Zr2HfN3 [Immm] by GGA-PBE => heat of formation -1.76 eV atom⁻¹
ZrSiC2 [R3m] by PBE+rVV10L (remark: doubtful: it includes the strain energy of another functional's geometry) => heat of formation 0.01 eV atom⁻¹
Ru2TaTi [P4/mmm] by GGA-PBE => heat of formation -0.54 eV atom⁻¹
Sr2CuO2I2 [I4/mmm] by MACE-MPA-0 (machine-learned potential) (remark: doubtful: it includes the strain energy of another functional's geometry) => heat of formation -1.87 eV atom⁻¹